| Compound | Space group | Case | Theory | g(E_F), electronic density of states per atom at the Fermi level [states/(eV atom)] |
|---|---|---|---|---|
| AlRu | Pm-3m | randomly distributed B interstitials, concentration of 11.8 per 100 host sites | PBEsol | 0.25 |